Computed values

## bare TiN(100) surface, reaction MoF6 → MoF5* + F* at a full inhibitor layer of acetylacetone (enol) (bound by Hacac → C5H7O2* + ½ H2; 3.4 per nm²), less one molecule per cell,, 1.78 nm² cell
r²SCAN+rVV10 results
remark: its electronic state is in doubt; other bonds change too
Bader net atomic charge of the reacting Ti at the saddle point: 2.05 e
Bader net atomic charge of the reacting Mo at the saddle point: 2.50 e
Bader net atomic charge of the reacting F at the saddle point: -0.74 e